First-principles data

PBE0-D3(BJ)//ωB97X-D3(BJ) gives the gas-phase oxidative addition Ru(chd)(CO)2 + CH4 → RuH(CH3)(chd)(CO)2 (chd: 1,3-cyclohexadiene) (remark: the same calculation in ωB97M-V missed its lab check on transition metals' reaction enthalpies; a species has a lower, rearranged form) a molar reaction enthalpy ΔrH at T = 298 K of 48.0 kJ mol⁻¹.
optB88-vdW//PBE0-D3(BJ) gives the gas-phase reaction Si(CH3)3(N(C(CH3)(NCH(CH3)2))(CH(CH3)2)) → Si(CH3)3(N(C(CH3)(NH))(CH(CH3)2)) + CH3CHCH2 (remark: not checked against measurements; a species has a lower, rearranged form) an enthalpy change for the reaction at 298 K of 72.9 kJ mol⁻¹.
PBE0-D3(BJ) gives the gas-phase reaction ZnI2 + HF → ZnFI + HI (remark: not checked against measurements) a ΔH(298 K) of reaction of 88.4 kJ mol⁻¹ and an entropy change of the reaction at 298 K and 1 bar of 13 J/(mol K).
r²SCAN-D4//ωB97X-D3(BJ) (ωB97X-V for some structures) predicts that the gas-phase oxidative addition MoCp(CO)(NO) + HI → MoHCpI(CO)(NO) (remark: the same calculation in ωB97M-V missed its lab check on transition metals' reaction enthalpies) has a molar reaction enthalpy ΔrH at T = 298 K of -196.3 kJ mol⁻¹.
ωB97M(2)//PBE0-D3(BJ) predicts that the gas-phase reaction IrO2 → Ir + O2 (remark: not checked against measurements; spin-orbit coupling is treated only roughly) has an enthalpy change for the reaction at 298 K of 516.1 kJ mol⁻¹.
r²SCAN-D4//PBE0-D3(BJ) gives the gas-phase reaction Hf(NEtMe)4 + NH3 → Hf(NH2)(NEtMe)3 + HNEtMe (remark: not checked against measurements) a ΔH(298 K) of reaction of 1.8 kJ mol⁻¹.
r²SCAN+rVV10//PBE0-D3(BJ) gives the gas-phase reaction Al(C2H5)3 → Al(C2H5)2 + C2H5 (remark: not checked against measurements) an enthalpy change for the reaction at 298 K of 290.9 kJ mol⁻¹.
ωB97M-V//PBE0-D3(BJ) gives the gas-phase reaction Rh(thd)3 + NH3 → Rh(NH2)(thd)2 + Hthd (thd: 2,2,6,6-tetramethyl-3,5-heptanedionato) (remark: not checked against measurements) a ΔH(298 K) of reaction of 164.0 kJ mol⁻¹, a Gibbs free energy of reaction at 298 K and 1 bar of 140 kJ mol⁻¹, a Gibbs free energy of reaction at 500 K and 1 bar of 123 kJ mol⁻¹ and a Gibbs free energy of reaction at 700 K and 1 bar of 105 kJ mol⁻¹.